With r2SCAN+rVV10, we obtain for Si3BN5 (R-3) a ΔH_f of -1.3 eV per atom.